DFT results

AlMgS5ScZn (#6) | optB86b-vdW | net magnetic moment 0.00 μB/atom
Ga2Mo4Ti (#47) | DFT-r2SCAN | net magnetic moment 0.00 μB/atom
Mg3NTe2 (Pmm2) | r²SCAN+rVV10 | net magnetic moment 0.00 μB/atom
Be3S5Si (#186) | DFT-r2SCAN | net magnetic moment 0.00 μB/atom